Calculations on a N_{O}-Ti_{Hf} pair in monoclinic hafnium(IV) oxide (P2₁/c, #14) (charge 0, spin 1/2, on the O site with 3 Hf at a mean 2.08 Å, about C1 symmetry, nucleus: O with 1 Ti at 1.87 Å and 2 Hf at 2.12 to 2.19 Å, 2.65 Å from the atom with the most spin) with r²SCAN on HSE06 geometries (remark: this charge is never the stable one; in a test radical the isotropic part was over 25% off the all-electron value) yield an isotropic ¹⁷O HFCC of -16.9 MHz and an A_dip(¹⁷O) (A∥ = A_iso + 2A_dip) of -10.5 MHz.
Calculations on a Hg_{Al} center in α-aluminum(III) oxide (R3̄c, #167) (charge +2, spin 1/2, about C1 symmetry, nucleus: O with 3 Al at 1.89 to 2.02 Å and 1 Hg at 2.00 Å, 2.82 Å from the atom with the most spin) with HSE yield an isotropic ¹⁷O HFCC of -6.51 MHz, an A_dip(¹⁷O) (A∥ = A_iso + 2A_dip) of -7.52 MHz, a ¹⁷O quadrupole coupling constant of -10.4 MHz, an electric field gradient asymmetry parameter of 0.31, a net spin within the atom's Voronoi cell of 0.037 electrons and an integrated s spin density inside the atomic PAW sphere of 0.001 electrons.